Simulation summary

1. C4H10N2S4 [P21/c], +4.5% shear strain between [010] and [001]: rVV10 elastic strain energy 1.225 meV atom⁻¹, shear stress 0.701 GPa